First-principles data

[r²SCAN+rVV10] monoclinic Tl3Ho2ScS6 (C2/m): CBM effective mass = 0.96 m₀
[r²SCAN+U] monoclinic CaAc2CoO6 (P21/c): CBM effective mass = 13.00 m₀
[r²SCAN+rVV10] monoclinic HgSb2Se2Cl2 (C2/m): CBM effective mass = 0.19 m₀
[r²SCAN] orthorhombic Na2CuMgCl5 (Cmc21): CBM effective mass = 0.39 m₀
[r²SCAN] CaSc2TiO6 (R3): CBM effective mass = 11.00 m₀
[r²SCAN+rVV10] monoclinic PdTcI6 (C2/m): CBM effective mass = 1.20 m₀
[r²SCAN+U] CaMo(PO4)2 (C2/m): CBM effective mass = 16.00 m₀
[r²SCAN+rVV10] monoclinic BaAgScTe3 (P21/m): CBM effective mass = 0.54 m₀
[r²SCAN+rVV10] tetragonal Cs2CdSnTe4 (I-42m): CBM effective mass = 0.42 m₀
[r²SCAN+rVV10] rhombohedral BaB2H6 (R3m): CBM effective mass = 0.95 m₀
[r²SCAN] triclinic Ag2ZrSe3 (P1): CBM effective mass = 0.79 m₀
[r²SCAN+rVV10] HgGa2TeS3 (P1): CBM effective mass = 0.20 m₀
[r²SCAN+rVV10] cubic Fr2AgScCl6 (Fm-3m): CBM effective mass = 11.00 m₀
[r²SCAN+rVV10] monoclinic CsNaTiS3 (C2/c): CBM effective mass = 1.10 m₀
[r²SCAN] SrGa2S4 (Cccm): CBM effective mass = 0.49 m₀
[r²SCAN] stillwellite-type PrSiBO5 (P31): CBM effective mass = 3.40 m₀
[r²SCAN] X1-lutetium oxyorthosilicate: CBM effective mass = 0.49 m₀
[r²SCAN+rVV10] orthorhombic BaCuScTe2S (Cmcm): CBM effective mass = 0.48 m₀
[r²SCAN+rVV10] triclinic C28H34N4O2 (P-1): CBM effective mass = 7.10 m₀
[r²SCAN+U] orthorhombic SrCeScO4 (Cmc21): CBM effective mass = 20.00 m₀
[r²SCAN] rhombohedral RbSr2IO6 (R-3): CBM effective mass = 0.59 m₀
[r²SCAN] Pb2HgF6 (Immm): CBM effective mass = 1.30 m₀
[r²SCAN+rVV10] C6H14Cl3N2NaO8 (P-1): CBM effective mass = 6.60 m₀
[r²SCAN] hexagonal Cs3Mn2H9 (P63/mmc): CBM effective mass = 4.30 m₀